Computed values

| Formula | Space group | Method | Remark | Formation energy [eV per atom] |
|---|---|---|---|---|
| monoclinic CuAg2TeS3I | #8 | WC | doubtful: it includes the strain energy of another functional's geometry | -0.09 |